DFT results

Q: What does r2SCAN give for CeRh2B2C in I4/mmm?
A: The highest magnetic moment on any atom is 0.55 Bohr magnetons, the μ_0M_s is 0.00 T, the absolute value of the spin polarization at E_F is 0.0 % and the magnetic energy difference ΔE = E_other − E_FM (lowest-energy other order) is -11 meV per magnetic atom.